Calculated properties

α-quartz SiO2(10-10) with 7.6 vicinal silanols per 100 Å², etch step (*O)Si(OH)3 + H2O(g) → *OH + Si(OH)4(g) (H2O breaking the last Si-O back bond, with a neighbouring group of the surface as the proton's relay; once the site has reacted with 2 H2O), supercell cross-section 1.31 nm² | r²SCAN+rVV10 | zero-point energy term ΔZPE in the reaction barrier from the adsorbed state: -0.07 eV | ZPE(TS) − ZPE(separated reactants): 0.06 eV | change in zero-point energy upon adsorption, before reaction: 0.12 eV | zero-point correction ΔE_ZPE to the energy of reaction from isolated reactants to isolated products: 0.01 eV
otherwise unpassivated Si(001)-(2×1), reaction Al(CH3)2* → AlCH3* + CH3* (decomposition of an adsorbed fragment; the group's CH3 moves to a surface Si atom that is three or more bonds from its site, and its Al atom bonds to a surface Si atom that is two bonds from its site) at the two atoms of one dimer (Si-Al(CH3)2 and Si-CH3), periodic surface cell, 2.36 nm² | r²SCAN+rVV10 (remark: the reference surface relaxed to a lower form) | zero-point energy difference between transition state and initial state: -0.01 eV
otherwise clean GaP(110), reaction H* + H* → H2(g) (recombinative desorption) at two top atoms that face each other across a trough (Ga-H and P-H), 1.25 nm² cell | r²SCAN+rVV10 | ZPE correction to the forward activation energy: -0.12 eV | ΔZPE of the reaction to the separated products: -0.13 eV
Ge(111), with one H on each top Ge atom, etch step (*Ge)Si(OH)3 + HCl(g) → *GeH + SiCl(OH)3(g) (HCl breaking the last Si-Ge back bond), 1.25 nm² cell | r²SCAN+rVV10 | zero-point energy term ΔZPE in the reaction barrier from the adsorbed state: -0.04 eV | ZPE(TS) − ZPE(separated reactants): 0.02 eV | change in zero-point energy upon adsorption, before reaction: 0.07 eV | zero-point correction ΔE_ZPE to the energy of reaction from isolated reactants to isolated products: 0.03 eV
hydroxylated wz-ZnO(0001) with 5.6 bridging OH per nm², reaction O-H* + In(NMe2)3 → O-In(NMe2)2* + HNMe2 (first ligand exchange), periodic surface cell, 1.08 nm² | r²SCAN+rVV10 (remark: a more strongly bound state lies off this path; the polar slab has an unscreened field) | ZPE shift of the forward reaction barrier, from the adsorbed state: -0.10 eV | change in zero-point energy on adsorption, before reaction: 0.06 eV
hydroxylated monoclinic HfO2(-111), with 2.3 terminal OH and 2.3 bridging OH per nm², reaction O-H* + ZnCl2 → O-ZnCl* + HCl (first ligand exchange), slab area 1.31 nm² per cell | r²SCAN+rVV10 | vibrational zero-point contribution to the energy barrier from the adsorbed state: -0.11 eV | zero-point energy of the transition state relative to that of the isolated reactants: -0.07 eV | ZPE contribution to the adsorption energy of the intact reactant: 0.04 eV | ΔZPVE from isolated reactants to isolated products: -0.10 eV
amorphous Si2N2O terminated with 1.7 NH2, 3.4 OH and 3.4 NH groups per nm², etch step (*N)(*O)2SiF + HF(g) → (*N)(*O)SiF2 + *OH (HF breaking the Si-O back bond, with a neighbouring group of the surface as the proton's relay), reacting Si (pre-reaction bonds Si–F 1.59, Si–O 1.62/1.62, Si–N 1.70 Å), 1.62 Å bond broken, 1.18 nm² slab cell | r²SCAN+rVV10 (remark: one patch of a glass that a learned potential made; one site of one small amorphous model; the saddle may be that of another motion; the surface is metastable, as it has a lower form) | zero-point energy term ΔZPE in the reaction barrier from the adsorbed state: 0.03 eV | ZPE(TS) − ZPE(separated reactants): 0.09 eV
GaN(0001), with OH on three in four of the top Ga atoms and H2O on the rest, reaction O-H* + ZnEt2 → O-ZnEt* + C2H6 (first ligand exchange), 1.05 nm² cell | r²SCAN+rVV10 (remark: other bonds change too; the polar slab has an unscreened field; the saddle covers only a later part of the step) | zero-point vibrational correction to E_a, from the start of the path: 0.00 eV | ΔZPE of the transition state relative to the separated reactants: 0.03 eV
monolayer MoS2 with one in 16 top-layer S atoms missing, etch step CH3Cl(g) → CH3 (near the surface, with no covalent bond to it) + Cl (on 3 Mo) (CH3Cl breaking its C-Cl bond), supercell cross-section 1.40 nm² | r²SCAN+rVV10 | zero-point energy term ΔZPE in the reaction barrier from the adsorbed state: -0.06 eV | ZPE(TS) − ZPE(separated reactants): -0.06 eV | change in zero-point energy upon adsorption, before reaction: 0 eV | change in zero-point energy from the separated reactants to the product: -0.14 eV
clean (-111)-oriented slab of monoclinic ZrO2, etch step *OH + *OH → *O + H2O(g) (H2O forming from OH and a neighbouring OH; once the site has reacted with 2 HF), 1.33 nm^2 surface supercell | r²SCAN+rVV10 (remark: the initial surface may have a lower form) | ΔZPE‡: -0.12 eV | ΔZPE of reaction with the products at infinite separation: -0.11 eV
six-coordinate site of α-AlF3(01-12), ligand transfer F* + BCl3 → Cl* + BFCl2, which hands Cl to a top Al atom (originally bonded to 6 F), 1.92 nm^2 surface supercell | r²SCAN+rVV10 | difference in zero-point energy between the transition state and the adsorbed state (TS minus adsorbed): -0.01 eV | zero-point correction to the apparent activation barrier, measured from the separated reactants: 0.03 eV | ZPVE correction to the adsorption energy before reaction: 0.04 eV | reaction ZPE change, ΔZPE_rxn (separated products minus separated reactants): 0.01 eV
bare Cu(111), reaction NMe2* → MeN=CH2* + H* (ligand's decomposition on a metal; following HNMe2 → NMe2* + H), 0.88 nm² cell | r²SCAN+rVV10 | zero-point energy difference between transition state and initial state: -0.18 eV | ZPE contribution to the reaction energy ΔE: -0.11 eV
bare Co(0001), reaction BH3 → BH2* + H* (dissociative adsorption), 0.84 nm² cell | r²SCAN+rVV10 | ZPE shift of the forward reaction barrier, from the adsorbed state: -0.09 eV | ΔZPE of the transition state relative to the separated reactants: -0.04 eV | change in zero-point energy on adsorption, before reaction: 0.06 eV | zero-point vibrational energy (ZPVE) correction to the reaction energy of the product relative to the separated reactants: -0.01 eV
β-Si3N4(0001) with 6.0 NH2 and 6.0 NH per nm², reaction Ta-N-H* + TaCl5 → Ta-N-TaCl4* + HCl (next cycle's ligand exchange; following N-H* + TaCl5 → N-TaCl4* + HCl and then N-TaCl4* + NH3 → N-TaCl3(NH2)* + HCl and then N-TaCl3(NH2)* + NH3 → N-TaCl2(NH2)2* + HCl and then N-TaCl2(NH2)2* + NH3 → N-TaCl(NH2)3* + HCl and then N-TaCl(NH2)3* + NH3 → N-Ta(NH2)4* + HCl; the grafted Ta is bonded to one NH of the surface), 1.50 nm² cell | r²SCAN+rVV10 (remark: the saddle may be that of another motion) | vibrational zero-point contribution to the energy barrier from the adsorbed state: -0.13 eV | zero-point energy of the transition state relative to that of the isolated reactants: -0.12 eV
otherwise bare InN(10-10), reaction H2(g) + CH3* → H* + CH4(g) (exchange with a surface group; the molecule's H atom bonds to the surface group's C atom, and the rest of the molecule stays on the surface) at a surface In atom, neighbouring N capped by H, 1.61 nm² simulation cell | r²SCAN+rVV10 | ZPE shift of the forward reaction barrier, from the adsorbed state: -0.03 eV | ΔZPE of the transition state relative to the separated reactants: 0.07 eV | change in zero-point energy on adsorption, before reaction: 0.09 eV | difference in zero-point energy between the separated products and the separated reactants (products minus reactants): 0.13 eV
(-111) surface of β-ZrF4, ligand transfer F* + SiCl2(CH3)2 → Cl* + SiFCl(CH3)2, which hands Cl to a top Zr atom (originally bonded to 6 F), 1.80 nm^2 surface supercell | r²SCAN+rVV10 | difference in zero-point energy between the transition state and the adsorbed state (TS minus adsorbed): 0.00 eV | zero-point correction to the apparent activation barrier, measured from the separated reactants: 0.03 eV | ZPVE correction to the adsorption energy before reaction: 0.03 eV | reaction ZPE change, ΔZPE_rxn (separated products minus separated reactants): 0.01 eV